DFT results

| crystal | theory | remark | reaction enthalpy at 298 K [kJ/mol] |
|---|---|---|---|
| gas-phase reaction CHCNH2 → CHCNH + H | RPBE//PBE0-D3(BJ) | - | 318.1 |
| addition reaction WOF4 + N2H4 → W(NH2NH)(OH)F4 in the gas phase | PW6B95-D3(BJ)//ωB97X-D3(BJ) | not checked against measurements | -33.6 |